DFT results

Formula; Space group; Case; Theory; D(E) averaged from about 0.4 eV below to about 0.4 eV above EF [states/eV per atom]
YCu4Ga8; C2/m; Pd substituting for Cu, 1 in 8; HSE06 hybrid DFT; 0.238